At the PBEsol on r2SCAN+rVV10 geometries level, the Ruddlesden–Popper (RP) compound Ca4Ti3O10 ((001) film coherently strained by 0% in plane, P21/c, undistorted RP cell frame with a ≤ b) (remark: not checked against measurements; the Ruddlesden-Popper cell can't hold tilts that may lower it) shows an average BEC of Ca along a of 2.39 e, a bb component of the Born effective charge tensor averaged over Ca sites of 2.39 e, an average Born effective charge of Ca along the c axis of 2.59 e, an average BEC of Ti along a of 6.84 e, a bb component of the Born effective charge tensor averaged over Ti sites of 6.84 e and an average Born effective charge of Ti along the c axis of 6.09 e.